Computed values

Calculations on the (110) surface of NaAgBeSiS4 in Pc with r2SCAN meta-GGA (remark: may be polar) yield a specific surface energy of 0.4 J/m2.